Simulation summary

GGA-PBEsol gives a (110) film of Ni4Zn (about 12 Å thick ({210} on the underlying cubic axes), with Pt for the outermost Ni) a net spin moment of 0.3 μ_B/atom.
rev-vdW-DF2 predicts that a 2D sheet of VTaSnS6 in Cm (layer number N = 1) has a net spin moment of 0.1 μ_B/atom.